DFT results

formula & case & method & remark & desorption rate constant at 200 °C, log10(k/s⁻¹) & desorption rate constant at 300 °C, log10(k/s⁻¹) & desorption rate constant at 400 °C, log10(k/s⁻¹) \\
\hline
HF/Mo(321) & - & detailed balance with unit sticking on optB88-vdW//rev-vdW-DF2 & the same calculation in rev-vdW-DF2 missed its lab check on binding energies & 8.8 & 9.8 & 10.5 \\
NO adsorbed on Al-terminated RuAl(100) & - & detailed balance with unit sticking on r²SCAN+rVV10//rev-vdW-DF2 & the same calculation in rev-vdW-DF2 missed its lab check on binding energies & -16.5 & -10.6 & -6.6 \\
cyclo[C(CH2CH3)(SiCl3)CHCHCHCH] adsorbed on Ni-terminated δ-Ni2Si(100) (axes b < a < c) & - & detailed balance with unit sticking on optB88-vdW//rev-vdW-DF2 & the same calculation in rev-vdW-DF2 missed its lab check on binding energies & -1.3 & 2.3 & 4.8 \\
CH$_3$CHCH$_2$ adsorbate on the N/Ti-terminated TiN(100) facet & - & detailed balance with unit sticking on r²SCAN+rVV10//rev-vdW-DF2 & the same calculation in rev-vdW-DF2 missed its lab check on binding energies & 10.1 & 11.1 & 11.8 \\
Ru(C6H6)(chd) adsorbed on Ru(10-15) & chd: 1,3-cyclohexadiene & detailed balance with unit sticking on RPBE//rev-vdW-DF2 & the same calculation in rev-vdW-DF2 missed its lab check on binding energies; some starts fell apart, so it may be short-lived & 6.6 & 8.7 & 10.1 \\
MoOBr2 adsorbed on Mo/Si-terminated tetragonal MoSi2(110) & - & detailed balance with unit sticking on RPBE//rev-vdW-DF2 & the same calculation in rev-vdW-DF2 missed its lab check on binding energies & -11.2 & -5.9 & -2.2 \\
AlClI$_2$* on Al-terminated θ-CuAl$_2$(001) & - & detailed balance with unit sticking on optB88-vdW//rev-vdW-DF2 & the same calculation in rev-vdW-DF2 missed its lab check on binding energies & -5.6 & -1.7 & 1.0 \\
CH3 adsorbed on Si-terminated C54-TiSi2(111) & - & detailed balance with unit sticking on r²SCAN+rVV10//rev-vdW-DF2 & the same calculation in rev-vdW-DF2 missed its lab check on binding energies & -4.5 & -0.9 & 1.6 \\
Al(CH$_3$O)I$_2$ on Al-terminated Al$_3$Ta(110) & - & detailed balance with unit sticking on rev-vdW-DF2 & this method missed its lab check on binding energies & -13.5 & -8.0 & -4.1 \\
CH$_3$F/Pt(111) & - & detailed balance with unit sticking on rev-vdW-DF2 & this method missed its lab check on binding energies & 12.2 & 12.4 & 12.6 \\
C$_2$H$_6$/Cu(111) & - & detailed balance with unit sticking on optB88-vdW//rev-vdW-DF2 & the same calculation in rev-vdW-DF2 missed its lab check on binding energies & 11.1 & 11.4 & 11.6 \\
AlH$_2$(N(CH$_3$)$_2$)/W(110) & - & detailed balance with unit sticking on rev-vdW-DF2 & this method missed its lab check on binding energies & -17.6 & -11.3 & -6.9 \\